intermetallic Ti3Sn [Pm-3m, cubic]
functional: r²SCAN
net moment: 1.0 μB/atom

LiSc4O5 (lithium scandium oxide) [I4/m, tetragonal]
functional: r²SCAN
shear modulus: 115.3 GPa
Young's modulus: 284 GPa